First-principles data

formula & symmetry & method & result \\
\hline
Sc3SeI4Cl3 & P3m1 & r²SCAN+rVV10 & mean Bader charge (Sc) 1.86 e; mean Bader charge (Se) -1.06 e; mean Bader charge (I) -0.60 e; mean Bader charge (Cl) -0.71 e \\
tetragonal Bi$_4$GeLa$_5$ & I4/m, #87 & r²SCAN+rVV10 & mean Bader charge (La) 1.53 e; mean Bader charge (Ge) -1.70 e; mean Bader charge (Bi) -1.49 e \\
cubic Fr$_2$I$_6$InY & Fm$\bar{3}$m, #225 & r²SCAN+rVV10 & mean Bader charge (Fr) 0.88 e; mean Bader charge (Y) 1.95 e; mean Bader charge (In) 0.66 e; mean Bader charge (I) -0.73 e \\
monoclinic La$_2$O$_4$ & C2/m, #12 & r²SCAN & mean Bader charge (La) 2.14 e; mean Bader charge (O) -1.07 e \\
monoclinic C$_6$H$_4$N$_2$Se & P2$_1$/c, #14 & r²SCAN+rVV10 & mean Bader charge (C) 0.27 e; mean Bader charge (H) 0.09 e; mean Bader charge (N) -1.30 e; mean Bader charge (Se) 0.59 e \\
triclinic C$_{19}$H$_{20}$Ru & P$\bar{1}$, #2 & r²SCAN+rVV10 & mean Bader charge (Ru) 0.68 e; mean Bader charge (C) -0.06 e; mean Bader charge (H) 0.02 e \\
tetragonal AcFeN$_5$Th$_2$ & I4/mcm, #140 & r²SCAN & mean Bader charge (Fe) 1.34 e; mean Bader charge (Ac) 2.08 e; mean Bader charge (Th) 2.38 e; mean Bader charge (N) -1.63 e \\
hexagonal PRhTh & P6$_3$/mmc, #194 & r²SCAN & mean Bader charge (Th) 1.92 e; mean Bader charge (Rh) -0.86 e; mean Bader charge (P) -1.06 e \\
ScCoRuSi2 & I-4m2 & r²SCAN & mean Bader charge (Sc) 1.67 e; mean Bader charge (Co) -0.51 e; mean Bader charge (Ru) -1.59 e; mean Bader charge (Si) 0.22 e \\
ZrPt2Cu & P4/mmm & r²SCAN & mean Bader charge (Zr) 1.89 e; mean Bader charge (Pt) -1.04 e; mean Bader charge (Cu) 0.19 e \\
Ti4BBi2 & I4/mcm & r²SCAN & mean Bader charge (Ti) 1.07 e; mean Bader charge (B) -1.86 e; mean Bader charge (Bi) -1.21 e \\
triclinic C$_9$H$_{11}$O$_3$N & P1, #1 & r²SCAN+rVV10 & mean Bader charge (C) 0.37 e; mean Bader charge (H) 0.15 e; mean Bader charge (O) -1.22 e; mean Bader charge (N) -1.32 e \\
hexagonal CuGe$_2$La$_2$Pt & P$\bar{6}$m2, #187 & r²SCAN & mean Bader charge (La) 1.62 e; mean Bader charge (Pt) -1.30 e; mean Bader charge (Cu) -0.42 e; mean Bader charge (Ge) -0.76 e \\
orthorhombic La$_2$NiPd & Amm2, #38 & r²SCAN & mean Bader charge (La) 1.26 e; mean Bader charge (Ni) -1.14 e; mean Bader charge (Pd) -1.39 e \\
monoclinic Bi$_2$MgO$_6$Ru & P2$_1$/c, #14 & r²SCAN & mean Bader charge (Bi) 1.94 e; mean Bader charge (Mg) 1.76 e; mean Bader charge (Ru) 1.80 e; mean Bader charge (O) -1.24 e \\
ScZr5N4 & C2/m & r²SCAN & mean Bader charge (Sc) 1.75 e; mean Bader charge (Zr) 1.22 e; mean Bader charge (N) -1.97 e \\
trigonal Cd$_2$Sb$_2$Yb & P$\bar{3}$m1, #164 & r²SCAN+rVV10 & mean Bader charge (Yb) 1.40 e; mean Bader charge (Cd) 0.34 e; mean Bader charge (Sb) -1.04 e \\
hexagonal CuNiSr & P$\bar{6}$m2, #187 & r²SCAN & mean Bader charge (Sr) 1.33 e; mean Bader charge (Ni) -0.70 e; mean Bader charge (Cu) -0.63 e \\
CaMn6GaGe5 & P-6m2 & r²SCAN & mean Bader charge (Ca) 1.34 e; mean Bader charge (Mn) 0.37 e; mean Bader charge (Ga) -0.15 e; mean Bader charge (Ge) -0.68 e \\
KFeAlH6 & P312 & r²SCAN & mean Bader charge (K) 0.83 e; mean Bader charge (Fe) 0.42 e; mean Bader charge (Al) 2.36 e; mean Bader charge (H) -0.60 e \\
cubic CoCuGaTi & F$\bar{4}$3m, #216 & r²SCAN & mean Bader charge (Ti) 1.34 e; mean Bader charge (Co) -0.67 e; mean Bader charge (Cu) -0.57 e; mean Bader charge (Ga) -0.10 e \\
orthorhombic AgCaMg$_3$ & Cmmm, #65 & r²SCAN & mean Bader charge (Ca) 1.30 e; mean Bader charge (Mg) 0.63 e; mean Bader charge (Ag) -3.20 e \\
orthorhombic La$_2$PPd$_8$ & Amm2, #38 & r²SCAN & mean Bader charge (La) 1.68 e; mean Bader charge (Pd) -0.40 e; mean Bader charge (P) -0.18 e \\
monoclinic ordered Hf$_{0.5}$Zr$_{0.5}$ & C2/m, #12 & r²SCAN & mean Bader charge (Hf) -0.37 e; mean Bader charge (Zr) 0.37 e \\
C2H6Te2 & C2/c & r²SCAN+rVV10 & mean Bader charge (C) -0.36 e; mean Bader charge (H) 0.05 e; mean Bader charge (Te) 0.21 e \\
Tb3Mn2C6 & P63/m & r²SCAN & mean Bader charge (Tb) 1.72 e; mean Bader charge (Mn) 0.69 e; mean Bader charge (C) -1.09 e \\
orthorhombic BaCuLaSe$_2$Te & Cmcm, #63 & r²SCAN+rVV10 & mean Bader charge (Ba) 1.45 e; mean Bader charge (La) 1.79 e; mean Bader charge (Cu) 0.22 e; mean Bader charge (Te) -1.06 e; mean Bader charge (Se) -1.20 e \\
tetragonal In$_2$PdSnSr & I4mm, #107 & r²SCAN & mean Bader charge (Sr) 1.41 e; mean Bader charge (Pd) -1.00 e; mean Bader charge (In) 0.14 e; mean Bader charge (Sn) -0.70 e \\
monoclinic CsS$_2$Te & P2/c, #13 & r²SCAN+rVV10 & mean Bader charge (Cs) 0.82 e; mean Bader charge (Te) 0.80 e; mean Bader charge (S) -0.81 e \\
orthorhombic CsNa$_5$Te$_3$ & Cmcm, #63 & r²SCAN+rVV10 & mean Bader charge (Cs) 0.77 e; mean Bader charge (Na) 0.82 e; mean Bader charge (Te) -1.62 e \\
C11H11NO5Zn & P-1 & r²SCAN+rVV10 & mean Bader charge (N) -1.31 e; mean Bader charge (H) 0.08 e; mean Bader charge (Zn) 1.39 e; mean Bader charge (C) 0.49 e; mean Bader charge (O) -1.26 e \\
monoclinic AgCu$_3$ & P2$_1$/m, #11 & r²SCAN & mean Bader charge (Cu) 0.03 e; mean Bader charge (Ag) -0.10 e \\